theta-dinickel silicide (P6_3/mmc, hexagonal), external pressure of 10 GPa
functional: DFT (PBEsol)
lattice parameter a: 3.823 Å
c: 4.833 Å
density: 7.897 g cm⁻³
avg. NN distance rNN: 2.277 Å
shortest bond length from Si to its first coordination sphere: 2.207 Å
longest Si bond length in the first coordination shell: 2.516 Å
measured: Ni2Si (NiAs type, P63/mmc) at ambient pressure: a = 3.797, c = 4.898 Å; Ni2Si (θ, hexagonal, high-temperature, P63/mmc) at ambient pressure: density 7.91 g/cm³